Simulation summary

- BaAu2InSn [I-4m2]: PET-MAD-S 1.6 (machine-learned potential) lowest zone-center optical phonon frequency (negative if imaginary) 47.68 cm⁻¹